According to r2SCAN, zinc metatitanate (ZnTiO3) (P-1, no. 2) has an electron mass (at 8° from a) of 2.4 m_e, an electron mass (at 22° from [1−1−1]) of 5.0 m_e and an electron mass (at 16° from [01−1]) of 6.2 m_e.
At the r2SCAN+rVV10 level, potassium tetrathiovanadate(V) (K3VS4) (Pnma, no. 62) shows an electron mass (along a) of 2.1 m_e, an electron mass (along c) of 3.5 m_e and an electron mass (along b) of 4.4 m_e.
At the r2SCAN+rVV10 level, SiNF (Pmn2_1, no. 31) shows an electron mass (along a) of 0.25 m_e, an electron mass (along c) of 1.2 m_e and an electron mass (along b) of 9.3 m_e.
At the r2SCAN+U+rVV10 level, Ti3IBr7 (P1, no. 1) shows an electron mass (at 3° from [011]) of 12 m_e.
At the r2SCAN+rVV10 level, AlSiAsSe (P3m1, no. 156) shows an electron mass (in the ab plane) of 0.58 m_e and an electron mass (along c) of 0.36 m_e.
At the r2SCAN level, gallium tantalate (GaTaO4) (Pbcn, no. 60) shows an electron mass (along b) of 0.63 m_e, an electron mass (along a) of 0.99 m_e and an electron mass (along c) of 1.2 m_e.
At the r2SCAN+rVV10 level, C19H20INO3 (P1, no. 1) shows an electron mass (at 5° from a) of 0.73 m_e, an electron mass (at 8° from the normal to the ac plane) of 15 m_e and an electron mass (at 6° from c) of 33 m_e.
According to r2SCAN+rVV10, MnPa2S6 (Pnnm, no. 58) has an electron mass (along b) of 7.8 m_e, an electron mass (along a) of 8.8 m_e and an electron mass (along c) of 22 m_e.